DFT results

Ir2CuZn5 (I4/mmm), on the lattice of Ni2CuZn5 by HSE06 hybrid DFT -> computed band-gap energy 0.0 eV
bismuth oxyselenide (Bi2O2Se) (Immm, orthorhombic) by r2SCAN+D4 -> computed band-gap energy 1.0 eV
TaIrCo (P6_3/mmc, hexagonal) by optB88-vdW -> computed band-gap energy 0.0 eV
Mg6Te5S (P31m, trigonal) by HSE06 hybrid DFT -> computed band-gap energy 3.1 eV